Q: What does r2SCAN+rVV10 give for Ni (111) on AlInN2 (010) [wurtzite (10-10)]?
A: The shortest distance across the interface is 1.96 Å and the interface dipole is 0.742 eV.

Task: estimate the r2SCAN+rVV10 result for Ni3Si (100) on SrTiO3 (100).
Answer: shortest distance across the interface 1.92 Å and interface dipole 0.807 eV

Task: estimate the r2SCAN+rVV10 result for Cu (111) on HgCdTe2 (112) [zincblende (110)], lattice match 4.
Answer: shortest distance across the interface 2.54 Å and interface dipole 0.500 eV

Q: What does r2SCAN+rVV10 give for BaAu2P4 (001) on Pr2O2Se (0001)?
A: The shortest distance across the interface is 1.67 Å.

Task: estimate the r2SCAN+rVV10 result for Pd (111) on InBO3 (10-11).
Answer: shortest distance across the interface 2.10 Å and interface dipole 0.168 eV

Task: estimate the r2SCAN+rVV10 result for SrSn (111) on Cu3VSe4 (110).
Answer: shortest distance across the interface 2.52 Å and interface dipole -0.308 eV

Q: What does r2SCAN+rVV10 give for Er (10-10) on Ba2ZrS4 (001)?
A: The shortest distance across the interface is 2.74 Å and the interface dipole is 1.18 eV.

Task: estimate the r2SCAN+rVV10 result for Au (111) on LaP (100), lattice match 2.
Answer: shortest distance across the interface 2.45 Å and interface dipole 1.70 eV

Q: What does r2SCAN+rVV10 give for NbAs (001) on FeSi2 (201)?
A: The shortest distance across the interface is 2.11 Å and the interface dipole is -0.571 eV.

Q: What does r2SCAN+rVV10 give for I-42d AgGaS2(101) on Fd-3m Si(111), fit 2?
A: The shortest distance across the interface is 2.23 Å.

Task: estimate the r2SCAN+rVV10 result for RuAl (111) on SrTa2O6 (101).
Answer: shortest distance across the interface 1.87 Å and interface dipole 2.04 eV

Q: What does r2SCAN+rVV10 give for P63/mmc La(0001) on P-3m1 SrZn2P2(0001)?
A: The shortest distance across the interface is 2.92 Å and the interface dipole is -0.611 eV.